* elemental tantalum (space group Im-3m), substitutional Sn (Ta site) at the 1/2⟨111⟩ dislocation of screw character, b = 1/2⟨111⟩, ξ ∥ ⟨111⟩, defect repeated periodically every 8.5 Å along the line: r2SCAN on PBEsol geometries (remark: this method missed its lab check) binding energy to the dislocation (positive if they attract) 0.12 eV
* NH3* + O* → NH2* + OH* on Cu(111): r2SCAN+rVV10//rev-vdW-DF2 (remark: the same calculation in rev-vdW-DF2 missed its lab check; a lower minimum lies just before the saddle) activation barrier from the separately adsorbed reactants 0.48 eV
* a-Al2O3 surface, F surface density 7.2 nm⁻², ligand transfer F* + Hacac → acac* + HF, which hands acac to a top Al atom (originally bonded to 2 O and 2 F), simulation cell with a 1.11 nm² cross-section parallel to the surface: r2SCAN+rVV10 (remark: not checked against measurements; one patch of a glass that a learned potential made; the surface is metastable, as it has a lower form) adsorption energy before reaction (negative if bound) -1.75 eV, reaction energy (from the separated reactants to the separated products) -0.52 eV, reaction energy (from the separated reactants to the adsorbed products, before desorption) -0.54 eV, desorption energy of the gaseous product 0.02 eV, reaction energy (from the separated reactants to the separated products, in the surface's lowest form found) -0.71 eV
* cubic diindium trioxide, substitutional Cl impurity at the O site (ClO), charge state +1: r2SCAN distance from Cl to In (the nearest In) 2.41 Å, stretching force constant between Cl and In (the nearest In) 7.7 eV/Å², distance from Cl to In (the 2nd nearest In) 2.50 Å, stretching force constant between Cl and In (the 2nd nearest In) 5.0 eV/Å², distance from Cl to In (the 3rd nearest In) 2.53 Å, stretching force constant between Cl and In (the 3rd nearest In) 4.4 eV/Å²
* Cl atom loss from gaseous YCl2(NCO) to form YCl(NCO): ωB97M-V//ωB97X-D3(BJ) (remark: not checked against measurements) bond dissociation energy at 0 K 5.35 eV
* neutral Xe atom interacting with a neutral Lu atom in vacuum, zero of energy at infinitely separated atoms, lowest electronic state obtained: scalar-relativistic CCSD(T) (remark: not checked against measurements; less sure, as one determinant describes the pair poorly) interaction energy (3 Å apart) 0.428 eV, interaction energy (3.25 Å apart) 0.218 eV, interaction energy (3.5 Å apart) 0.111 eV, interaction energy (3.75 Å apart) 0.052 eV
* OH-terminated a-SiO2, 4.1 OH/nm², etch step (*O)SiF3 + HF(g) + H2O(g) → *OH + H2O(g) + SiF4(g) (HF breaking the last Si-O back bond, with H2O as the proton's relay; once the site has reacted with 2 HF), initial first coordination shell of one Si: F at 1.57, 1.57, 1.57 Å and O at 1.59 Å, in-plane cell area 1.45 nm²: transition-state theory on ωB97M-V//r2SCAN+rVV10 with a CCSD(T) cluster correction (remark: r2SCAN+rVV10 missed its lab check on barriers; one patch of a glass that a learned potential made; one site of one small amorphous model; the products lie above the transition state; the surface is metastable, as it has a lower form) log10 of the rate constant of crossing the barrier in s⁻¹ (from the adsorbed state, 25 °C) 3.2, log10 of the rate constant of crossing the barrier in s⁻¹ (from the adsorbed state, 250 °C) 7.4, log10 of the rate constant of crossing the barrier in s⁻¹ (from the adsorbed state, 600 °C) 9.6
* a single Cu adatom on bare RuO2(110), unreacted with the surface: r2SCAN+rVV10 (remark: this method missed its lab check; the slab's magnetism may be an artefact) binding energy against the free atom (positive if bound) 2.46 eV
* niobium(III) nitride (space group P-6m2), Co in an interstitial position (Co_i): r2SCAN (remark: not checked against measurements) solution energy (against bulk Co) 6.03 eV
* W2C (space group P-31m), dissolved Al, rich limits set by the pure elements or spontaneous vacancies, ignoring other compounds: optB86b-vdW on r2SCAN geometries (remark: not checked against measurements) equilibrium activation energy of diffusion as an interstitial, from its most stable site (W-rich) 5.30 eV, equilibrium activation energy of diffusion as an interstitial, from its most stable site (C-rich) 5.38 eV
* monoclinic hafnium(IV) oxide, vacancy on the O sublattice, threefold O site, neutral, 1e20 defects/cm³, 300 K, relaxation-time approximation: HSE06 (partly with r2SCAN force constants) + T-matrix and Boltzmann transport (remark: the same calculation in r2SCAN missed its lab check; the host's anharmonic force constants fit less well than usual; a lower structure may have been missed; this charge state may not be the stable one) phonon frequency (below which 50% of the heat is carried) 2.2 THz, phonon mean free path (below which 50% of the heat is carried) 38 nm
* ScI3* → ScI2* + I* on the Sc/Si-terminated ScSi(010) surface (lattice constants c < a < b): harmonic transition-state theory on rev-vdW-DF2 (remark: this method missed its lab check on barriers; the program warned about an electronic state) log10 of the backward rate constant in s⁻¹ (300 °C, per site at unit coverages) 9.3
* cyclo-C(CH3)CH2CH2CH2CH adsorbed on Pt(111): rev-vdW-DF2 (remark: this method missed its lab check) adsorption energy (negative if bound) -1.58 eV, formation energy (against CH4(g) and H2(g)) 3.66 eV
* formation of MoO(OH)F2I from MoO2F2 and HI via gas-phase addition: ωB97M-V//ωB97X-D3(BJ) (remark: not checked against measurements) activation enthalpy at 298 K (from separated reactants, singlet path) 59.4 kJ/mol
* neutral Fe atom interacting with a neutral Lu atom in vacuum, energetically lowest electronic state obtained: scalar-relativistic r2SCAN highest occupied orbital energy (1.3 Å apart) -3.16 eV, highest occupied orbital energy (1.4 Å apart) -3.36 eV, highest occupied orbital energy (1.5 Å apart) -3.61 eV, highest occupied orbital energy (1.6 Å apart) -3.21 eV, highest occupied orbital energy (1.8 Å apart) -3.59 eV, highest occupied orbital energy (2 Å apart) -3.04 eV
* amorphous In-Ga-Zn-O (In:Ga:Zn = 5:1:3), In atom (bonded to 6 O; 3.84 Å from the defect) at interstitial H (charge -1; as H on metal; nearest metals In at 1.8 Å, Zn at 1.9 Å, In at 2.7 Å, Zn at 2.8 Å and Zn at 3.6 Å): HSE06 on r2SCAN geometries (remark: such values missed their lab check, which had only other elements; a learned potential made the glass; usually not the lowest form at this charge) quadrupole coupling C_Q of ¹¹⁵In 260 MHz